Simulation summary

Task: estimate the PET-OMAD-S (machine-learned potential) result for GaAlN₂(112̄0) in P3m1, no. 156 (4.7 Å slab).
Answer: γ_surf 2.15 J m-2